PdBaTe [I4_1md, #109] by GGA-PBEsol → electron effective mass m* 0.12 mₑ
FeCd4OTe3Se [P1, #1] by r²SCAN → net magnetization 0.40 μ_B/atom
Ti2WO6, (10-10) thin film, about 13 Å thick (on the ordered crystal's own axes), with Mo for the outermost Ti by r²SCAN → density of states within about 0.2 eV of the Fermi energy 0.391 states/eV per atom, spin polarization P close to the Fermi level 37.16 %, maximum local spin moment 0.733 μ_B
Hf2SSe3 [Pmn2_1, #31], isolated sheet, 1 layer by DFT-LDA → E_vac − E_VBM 5.83 eV